Computed values

| formula | symmetry | method | result |
|---|---|---|---|
| Ti3Co2Zn | P4/mmm | r2SCAN with spin–orbit coupling | magnetocrystalline anisotropy K -0.069 MJ/m³; MAE -0.018 meV per magnetic atom |
| CoIr | Cm | r2SCAN with spin–orbit coupling | magnetocrystalline anisotropy K 8.83 MJ/m³; MAE 1.4 meV per magnetic atom; μ₀H_K 20 T; magnetic hardness parameter 3.05; upper limit of the energy product 238 kJ/m³ |
| Mn3Al4 | C2/m | r2SCAN with spin–orbit coupling | magnetocrystalline anisotropy K 0.31 MJ/m³; MAE 0.064 meV per magnetic atom |
| Nb5W4Fe | P4/mmm | r2SCAN with spin–orbit coupling | magnetocrystalline anisotropy K 0.65 MJ/m³; MAE 0.67 meV per magnetic atom |
| ZrFe5Si3 | P4/mmm | r2SCAN with spin–orbit coupling | magnetocrystalline anisotropy K -0.84 MJ/m³; MAE -0.12 meV per magnetic atom |
| Ba2Fe4AsP3 | Amm2 | r2SCAN with spin–orbit coupling | magnetocrystalline anisotropy K 0.033 MJ/m³; MAE 0.010 meV per magnetic atom |
| Sc6FeCo | I4/mmm | r2SCAN with spin–orbit coupling | magnetocrystalline anisotropy K 0.041 MJ/m³; MAE 0.021 meV per magnetic atom; μ₀H_K 0.48 T; magnetic hardness parameter 1.04; upper limit of the energy product 10 kJ/m³ |
| MnZrI6 | P-31c | r2SCAN with spin–orbit coupling | magnetocrystalline anisotropy K 0.0095 MJ/m³; MAE 0.018 meV per magnetic atom |
| Co2Pd3Pt | C2/m | r2SCAN with spin–orbit coupling | magnetocrystalline anisotropy K 3.72 MJ/m³; MAE 0.97 meV per magnetic atom |
| Mn3Fe4 | I4/mmm | r2SCAN with spin–orbit coupling | magnetocrystalline anisotropy K -1.56 MJ/m³; MAE -0.12 meV per magnetic atom |
| CsBe2MoF8 | R-3 | r2SCAN with spin–orbit coupling | magnetocrystalline anisotropy K -0.19 MJ/m³; MAE -0.22 meV per magnetic atom |
| Rh2VGe | Pmmn | r2SCAN with spin–orbit coupling | magnetocrystalline anisotropy K 0.23 MJ/m³; MAE 0.077 meV per magnetic atom |
| Ni3FeTe4 | P-43m | r2SCAN with spin–orbit coupling | magnetocrystalline anisotropy K 0.17 MJ/m³; MAE 0.19 meV per magnetic atom |
| FeZn8 | I4/mmm | r2SCAN with spin–orbit coupling | magnetocrystalline anisotropy K 0.030 MJ/m³; MAE 0.023 meV per magnetic atom |
| Pd13Cu3 | Amm2 | r2SCAN with spin–orbit coupling | magnetocrystalline anisotropy K 0.016 MJ/m³; MAE 0.0017 meV per magnetic atom |
| L10 martensite Ni2FeGa | - | r2SCAN with spin–orbit coupling | magnetocrystalline anisotropy K -0.87 MJ/m³; MAE -0.085 meV per magnetic atom |